At the DFT (r2SCAN) level, zirconium-site tantalum (Ta_Zr) in Zr2CuAl5 (Pbam, no. 55) (1 in 8) shows a density of electronic states g(E) within roughly 0.4 eV on either side of the Fermi level of 0.254 states/eV per atom. At the DFT (r2SCAN) level, magnesium-site indium (In_Mg) in half-Heusler MgNiSb (1 in 8) shows a density of electronic states g(E) within roughly 0.4 eV on either side of the Fermi level of 0.431 states/eV per atom. At the DFT (LDA) level, neutral antisite copper on the platinum sublattice (Cu_Pt) in RuPt2CuAl2 (P-4m2, no. 115) (24-atom cell) shows a density of electronic states g(E) within roughly 0.4 eV on either side of the Fermi level of 0.676 states/eV per atom. At the DFT (r2SCAN) level, Ni2AgTe3 (P-3m1) shows a density of electronic states g(E) within roughly 0.4 eV on either side of the Fermi level of 0.302 states/eV per atom. According to optPBE-vdW, Hf2TiMo3N6 (P1, no. 1) has a density of electronic states g(E) within roughly 0.4 eV on either side of the Fermi level of 0.316 states/eV per atom. According to DFT (PBEsol), Li substituting for Ag in Ba3Ag2 (R-3) (1 in 12) has a density of electronic states g(E) within roughly 0.4 eV on either side of the Fermi level of 1.001 states/eV per atom. At the r²SCAN+D3(BJ) level, TaNi2S3 (P21/m, no. 11) shows a density of electronic states g(E) within roughly 0.4 eV on either side of the Fermi level of 0.580 states/eV per atom. At the DFT (LDA) level, Ti4V2C3N3 (P4mm, no. 99) shows a density of electronic states g(E) within roughly 0.4 eV on either side of the Fermi level of 0.428 states/eV per atom.